Formula, Space group, Case, Theory, Result
YAlO3, R-3c, "Cd substituting for Al, 25% Cd", PBEsol, lattice constant a 5.371 Å; lattice constant c 13.51 Å; mean distance from the doped site to its 6 nearest neighbours 2.199 Å; change in volume per atom 11.96 %
wurtzite AlP, #186, "Sn substitutional on Al, 25% Sn", PBEsol, lattice constant a 3.901 Å; lattice constant c 6.712 Å; mean distance from the doped site to its 4 nearest neighbours 2.616 Å; change in volume per atom 7.736 %
MoS₂Se₂W, #6, "Sb substitutional on Se (site 1 of 4), 1 in 8", PBE+D3(BJ), lattice constant a 5.585 Å; lattice constant b 3.215 Å; lattice constant c 12.62 Å; mean distance from the doped site to its 3 nearest neighbours 2.743 Å; change in volume per atom 0.672 %
PdSeTe, #156, "P substitutional on Se, 25% P", PBEsol, lattice constant a 3.891 Å; lattice constant c 4.790 Å; mean distance from the doped site to its 3 nearest neighbours 2.465 Å; change in volume per atom -2.601 %